Calculated properties

- La2CCl2 [P-3m1]: r2SCAN+D3(BJ) computed electronic band gap 0.67 eV
- tetragonal KTlH$_2$F$_4$ [I422]: r²SCAN computed electronic band gap 5.00 eV
- In2SbBi [I-42d]: HSEsol computed electronic band gap 0.00 eV
- monoclinic Na$_3$Cu$_2$AuC$_6$ [C2/m]: GW (G0W0@PBE) computed electronic band gap 2.05 eV